Calculations on an O atom (bonded to 2 In and 2 Ga; 3.83 Å from the defect) at interstitial H (charge -1; as H on metal; nearest metals Ga at 1.8 Å, In at 1.9 Å, Ga at 2.7 Å, Zn at 3.0 Å and In at 3.1 Å) in amorphous InGaZnO4 with r2SCAN meta-GGA (remark: not checked against measurements; a learned potential made the glass; usually not the lowest form at this charge; without the cell's charged background, about 0.2 eV higher per unit of positive charge; with the core hole its sign may differ) yield an O 1s binding energy shift in the initial-state approximation, relative to the O mean in the pristine film of -0.39 eV and an initial-state ΔBE(O 1s) vs. the same atom without the defect of -0.29 eV.